{"formula": "ScCuMn2S4", "sg": "P4/mmm", "xc": "DFT-PBE", "remark": "doubtful", "mean first-shell distance at the Mn site [Å]": 2.060}